First-principles data

According to HSE06, monoclinic SnAu₂SbBi₂ (space group Cm) (under 3 GPa) (remark: doubtful: it relaxed to a cell whose proportions differ from the given one's by over 8%) has a density of states within about 0.2 eV of the Fermi energy of 0.293 states/eV per atom.
According to AM05, orthorhombic TaCu₂ (space group Immm) has a density of states within about 0.2 eV of the Fermi energy of 0.372 states/eV per atom and an avg. Fermi velocity vF of 4.738 10⁵ m/s.
According to PBEsol, orthorhombic ScHfAu₄Si₂ (space group Amm2) ((001) plane strained biaxially by -0.8%) has a density of states within about 0.2 eV of the Fermi energy of 0.296 states/eV per atom, a ΔE vs. the undeformed cell of 1.761 meV atom⁻¹ and a ⟨σ∥⟩ (tension positive) of -2.110 GPa.
According to LAK, tetragonal TiVO₄ (space group I4̄m2) ((001) plane strained biaxially by +0.75%) has a density of states within about 0.2 eV of the Fermi energy of 0.542 states/eV per atom, a DOS spin polarization near EF of 100 % and a maximum spin magnetic moment on a single atom of 1.055 Bohr magnetons.
According to HSE06, Ni3CuAl2 (space group P3m1) (-1.2% biaxial strain in the (11-20) plane) has a density of states within about 0.2 eV of the Fermi energy of 0.390 states/eV per atom, a ΔE vs. the undeformed cell of 2.681 meV atom⁻¹ and a ⟨σ∥⟩ (tension positive) of -3.027 GPa.
At the optPBE-vdW level, Hf2Cr3Fe (space group R-3m) shows a density of states within about 0.2 eV of the Fermi energy of 1.003 states/eV per atom, a DOS spin polarization near EF of 4.10 % and a maximum spin magnetic moment on a single atom of 0.462 Bohr magnetons.
At the AM05 level, rhombohedral ScCuAl₄Ge₂ (space group R3̄m) (+2.4% shear deformation between [0001] and [112̄0]) shows a density of states within about 0.2 eV of the Fermi energy of 0.196 states/eV per atom.
According to PBEsol, Pt7Si (space group Fm-3m) has a density of states within about 0.2 eV of the Fermi energy of 1.059 states/eV per atom.
At the PBEsol level, tetragonal TiNiAl₂ (space group P4/mmm) shows a density of states within about 0.2 eV of the Fermi energy of 0.503 states/eV per atom and an avg. Fermi velocity vF of 3.967 10⁵ m/s.
At the WC level, hexagonal Co₃Pd (space group P6̄m2) (same cell size and shape as Co₃Ni) shows a density of states within about 0.2 eV of the Fermi energy of 0.869 states/eV per atom, an avg. Fermi velocity vF of 3.352 10⁵ m/s, a DOS spin polarization near EF of -59.07 % and a maximum spin magnetic moment on a single atom of 1.627 Bohr magnetons.
According to SOGGA, orthorhombic W₅Sn (space group Cmmm) has a density of states within about 0.2 eV of the Fermi energy of 0.741 states/eV per atom.
According to BEEF-vdW, cubic Fe₄PtPd (space group F4̄3m) (uniaxial [001] strain of +2%) has a density of states within about 0.2 eV of the Fermi energy of 0.712 states/eV per atom, a DOS spin polarization near EF of -5.33 % and a maximum spin magnetic moment on a single atom of 2.372 Bohr magnetons.
At the PBEsol level, MgLa2CoC (space group P4/mmm) (at 8 GPa) shows a density of states within about 0.2 eV of the Fermi energy of 0.696 states/eV per atom.
At the PBEsol level, monoclinic Ag₂AuSb₄ (space group C2/m) ((001) plane strained biaxially by +1%) shows a density of states within about 0.2 eV of the Fermi energy of 0.463 states/eV per atom, a ΔE vs. the undeformed cell of 1.128 meV atom⁻¹ and a ⟨σ∥⟩ (tension positive) of 0.876 GPa.
At the r²SCAN level, ZrTiIr6 (space group Fm-3m) (+0.8% uniaxial strain along [001]) shows a density of states within about 0.2 eV of the Fermi energy of 0.701 states/eV per atom, a ΔE vs. the undeformed cell of 0.875 meV atom⁻¹ and a uniaxial stress (tension positive) of 2.382 GPa.
According to r²SCAN, monoclinic Hf₂NbWC₄ (space group C2/m) has a density of states within about 0.2 eV of the Fermi energy of 0.308 states/eV per atom.